First-principles data

[optB86b-vdW] orthorhombic Zn₂SnSiN₄ (Pmn2₁, orthorhombic), point defect Bi(Si), 1 in 4 (remark: doubtful: it includes the strain energy of another functional's geometry): substitution energy = 6.41 eV
[hybrid DFT (HSE06)] Ti8Al (I4/mmm) (remark: doubtful: it includes the strain energy of another functional's geometry): ΔHf = -0.07 eV/atom